Simulation summary

compound	case	method	remark	adsorption-induced change in cell dipole moment, positive with the positive end outward [e Å]	zero-point correction to the adsorption energy, ΔE$_{ZPE}$ [eV]	entropy of adsorption in the harmonic approximation at 250 °C and 1 bar [J/(mol K)]
aminated monoclinic HfO$_{2}$(001) with 3.8 × 10¹⁴ cm⁻² bridging NH$_{2}$ and 3.8 × 10¹⁴ cm⁻² bridging OH	RuO4 adsorbed, 1.06 nm² surface unit cell	r2SCAN+rVV10	includes a rearrangement of the surface; the slab has a lower form	-0.11	0.04	-176